Crystal & Space group & Method & Remark & Result \\
\hline
hexagonal Nb$_{3}$S$_{4}$(10-10)/cubic LaPb$_{3}$(110) stack & - & r²SCAN+rVV10 & - & work of separation (WoS) 1.57 J m-2; minimum interfacial distance 2.86 Å; ΔΦ (Nb$_{3}$S$_{4}$ relative to LaPb$_{3}$) 0.371 eV \\
tetragonal dimolybdenum nitride (100)/cubic zinc sulfide (110) stack & - & r²SCAN+rVV10 & - & minimum interfacial distance 2.35 Å; interface dipole potential step ΔV -0.530 eV \\
cubic perovskite potassium magnesium hydride (110)/cubic germanium(110) stack, coincidence cell 2 & - & r²SCAN+rVV10 & - & work of separation (WoS) 1.36 J m-2; minimum interfacial distance 1.57 Å; interface dipole potential step ΔV -1.90 eV \\
hexagonal NbAu$_{2}$(11-20)/tetragonal strontium tungstate (001) stack & - & r²SCAN+rVV10 & this method failed a lab check: work of separation & work of separation (WoS) 1.13 J m-2 \\
Cd$_{2}$SeTe(110) covered by tantalum & - & r²SCAN with HSE06 band edges & this method failed a lab check: a barrier's change between two contacts on one III–V crystal; this method failed a lab check: a barrier's change between two nitrides or other such compounds on Si or Ge & n-SBH -0.356 eV; p-SBH 1.45 eV \\
orthorhombic platinum digermanide (110)/cubic titanium carbide (100) stack & - & r²SCAN+rVV10 & - & work of separation (WoS) 1.53 J m-2; minimum interfacial distance 1.86 Å; ΔΦ (PtGe$_{2}$ relative to TiC) -0.185 eV \\
tetragonal barium orthoplumbate (112)/t-ZrO$_{2}$(101) stack & - & r²SCAN+rVV10 & - & work of separation (WoS) 1.44 J m-2; minimum interfacial distance 2.03 Å; interface dipole potential step ΔV -1.95 eV \\
platinum(111)/rock salt-type lithium chloride (110) interface & - & r²SCAN+rVV10 with HSE06 band edges & - & n-SBH 4.63 eV \\
bilayer with tungsten disulfide on top of gallium telluride & - & r²SCAN+rVV10 & - & interfacial binding energy (E$_{b}$) 14.5 meV/Å^2; d$_{int}$ 3.65 Å; potential step due to the interface dipole 0.0443 eV \\
Ru3Hf on amorphous Al2O3 & - & r2SCAN & a learned potential made the glass; this method failed a lab check: effective work function on HfO₂ & effective work function of the metal on the dielectric 4.37 eV \\
tetragonal titanium trialuminide (001)/orthorhombic HfGeTe$_{4}$(010) stack & - & r²SCAN+rVV10 & - & minimum interfacial distance 2.63 Å; interface dipole potential step ΔV 0.0618 eV \\
interface of Hg$_{0.5}$Mg$_{0.5}$S$_{0.3125}$Se$_{0.125}$Te$_{0.5625}$ with CdSeTe (Te content 12.5%) (substrate: Zn$_{0.25}$Mg$_{0.75}$Te(001)) & - & HSE06+SOC & - & conduction band offset ΔE$_{c}$ (positive if lower in Hg$_{0.5}$Mg$_{0.5}$S$_{0.3125}$Se$_{0.125}$Te$_{0.5625}$) -0.152 eV; valence band offset ΔE$_{v}$ (positive if lower in CdSe$_{0.875}$Te$_{0.125}$) 0.151 eV; calculated band gap of Hg$_{0.5}$Mg$_{0.5}$S$_{0.3125}$Se$_{0.125}$Te$_{0.5625}$ 1.12 eV; calculated band gap of CdSe$_{0.875}$Te$_{0.125}$ 1.12 eV \\
Re(0001) on YF3(010) (β-YF3 structure) & - & r²SCAN+rVV10 & this method failed a lab check: a work of adhesion's change between two substrates & interfacial cleavage energy 0.530 J m-2; work of adhesion (capped at twice the metal surface energy) 0.527 J m-2; Young contact angle θ$_{Y}$ 147 degrees \\
tetragonal Sr$_{4}$P$_{2}$O(001)/cubic strontium selenide (100) heterointerface & - & r²SCAN+rVV10 with HSE06 band edges & - & valence band offset ΔE$_{v}$ (positive if lower in SrSe) 0.659 eV; conduction band offset ΔE$_{c}$ (positive if lower in SrSe) -0.376 eV \\
HfZn$_{5}$ & Cmmm, orthorhombic & r2SCAN & - & E$_{form}$ -0.1 eV/atom \\
orthorhombic Sr$_{2}$PdO$_{3}$(001)/M'-type gadolinium tantalate (010) heterointerface & - & r²SCAN+rVV10 with HSE06 band edges & 4f levels left out & valence band offset ΔE$_{v}$ (positive if lower in GdTaO$_{4}$) 3.95 eV; conduction band offset ΔE$_{c}$ (positive if lower in GdTaO$_{4}$) 0.375 eV \\
tetragonal Hf$_{5}$Te$_{4}$(110)/α-W(110) stack & - & r²SCAN+rVV10 & - & work of separation (WoS) 2.51 J m-2; minimum interfacial distance 2.78 Å; ΔΦ (Hf$_{5}$Te$_{4}$ relative to W) -1.46 eV \\
tetragonal Cu$_{2}$CdSiTe$_{4}$(110)/trigonal silica(01-11) heterointerface & - & r²SCAN+rVV10 with HSE06 band edges & - & valence band offset ΔE$_{v}$ (positive if lower in SiO$_{2}$) 5.32 eV \\
tetragonal Ba$_{2}$ZnN$_{2}$(110)/cuprite cuprous oxide (110) heterointerface & - & r²SCAN+rVV10 with HSE06 band edges & - & valence band offset ΔE$_{v}$ (positive if lower in Cu$_{2}$O) 0.543 eV; conduction band offset ΔE$_{c}$ (positive if lower in Cu$_{2}$O) -0.225 eV \\
P42/mnm IrO2(110) on Pm-3m KMgF3(100) & - & r²SCAN+rVV10 & - & minimum interfacial distance 1.95 Å; interface dipole potential step ΔV 1.88 eV \\
rhombohedral strontium cyanamide (01-12)/cubic lead titanate (110) heterointerface, coincidence cell 2 & - & r²SCAN+rVV10 with HSE06 band edges & - & valence band offset ΔE$_{v}$ (positive if lower in PbTiO$_{3}$) 0.0764 eV; conduction band offset ΔE$_{c}$ (positive if lower in PbTiO$_{3}$) 1.78 eV \\
interface of germanium with InGaAs (In content 12.5%) (substrate: Ge(110)) & - & HSE06+SOC & this method failed a lab check: barrier for electrons & conduction band offset ΔE$_{c}$ (positive if lower in Ge) -0.104 eV \\
antifluorite sodium telluride (110)/tetragonal barium titanate (110) heterointerface & - & r²SCAN+rVV10 with HSE06 band edges & - & valence band offset ΔE$_{v}$ (positive if lower in BaTiO$_{3}$) 1.89 eV; conduction band offset ΔE$_{c}$ (positive if lower in BaTiO$_{3}$) 1.33 eV \\
cubic Sr$_{3}$SnO(110)/cubic cesium fluoride (110) stack & - & r²SCAN+rVV10 & this method failed a lab check: work of separation & work of separation (WoS) 0.713 J m-2 \\
ML tin disulfide/yttrium(0001) interface & - & r²SCAN+rVV10 & the sheet didn't stay whole & ideal work of separation (unrelaxed) 9.27 J m-2; interlayer spacing at the contact 1.45 Å; contact work function 3.33 eV; vacuum level shift on adding the 2D layer 3.03 eV \\
face-centered cubic gold(100)/tetragonal iron trigallide (001) stack, coincidence cell 2 & - & r²SCAN+rVV10 & - & minimum interfacial distance 2.41 Å; interface dipole potential step ΔV 0.898 eV \\
P-4m2 Si3Ge(110) [diamond structure (100)] on I4mm Pb2ZrTiO6(100) [perovskite (110)], fit 2 & - & r²SCAN+rVV10 with HSE06 band edges & - & valence band offset ΔE$_{v}$ (positive if lower in Pb$_{2}$ZrTiO$_{6}$) 2.74 eV \\
silica(001) (P4$_{1}$2$_{1}$2)/Nowotny–Juza lithium zinc nitride (110) heterointerface, coincidence cell 3 & - & r²SCAN+rVV10 with HSE06 band edges & - & valence band offset ΔE$_{v}$ (positive if lower in LiZnN) -3.21 eV; conduction band offset ΔE$_{c}$ (positive if lower in LiZnN) 2.45 eV \\
tetragonal cesium azide (100)/cubic silicon(111) stack & - & r²SCAN+rVV10 & - & minimum interfacial distance 1.87 Å \\
orthorhombic platinum digermanide (010)/orthorhombic cobalt digermanide (110) stack & - & r²SCAN+rVV10 & - & minimum interfacial distance 2.32 Å; ΔΦ (PtGe$_{2}$ relative to CoGe$_{2}$) 0.119 eV \\
P-6m2 WC(11-20) on Cm AlGa3N4(010) [wurtzite (11-20)] & - & r²SCAN+rVV10 & this method failed a lab check: work of separation & work of separation (WoS) 2.83 J m-2 \\
MnBr$_{2}$ bilayer & - & r²SCAN+rVV10 & this method failed a lab check: normal stiffness & normal stiffness per unit area 40.4 GPa/nm \\